{"compound": "gaseous SnFI", "system": "name: fluoroiodotin", "method": "binary-encounter-Bethe (BEB) theory on Hartree-Fock orbitals with an ωB97M-V threshold", "remark": "not checked against measurements", "peak value of the total electron ionisation cross-section Q_ion [Å²]": 9.79, "electron energy at the peak of the ionisation cross section [eV]": 60}
{"compound": "gaseous Zn(tBu)", "system": "name: (tert-butyl)zinc", "method": "binary-encounter-Bethe (BEB) theory on Hartree-Fock orbitals with an ωB97M-V threshold", "remark": "not checked against measurements", "peak value of the total electron ionisation cross-section Q_ion [Å²]": 14.2, "electron energy at the peak of the ionisation cross section [eV]": 72}
{"compound": "gaseous SbCl2(NHMe)", "system": "name: dichloro(methylamido)antimony", "method": "binary-encounter-Bethe (BEB) theory on Hartree-Fock orbitals with an ωB97M-V threshold", "remark": "not checked against measurements", "peak value of the total electron ionisation cross-section Q_ion [Å²]": 15.3, "electron energy at the peak of the ionisation cross section [eV]": 70}
{"compound": "gaseous HfBr3", "system": "name: hafnium tribromide", "method": "binary-encounter-Bethe (BEB) theory on Hartree-Fock orbitals with an ωB97M-V threshold", "remark": "not checked against measurements; Hartree-Fock's electronic state may differ from DFT's", "peak value of the total electron ionisation cross-section Q_ion [Å²]": 15.6, "electron energy at the peak of the ionisation cross section [eV]": 62}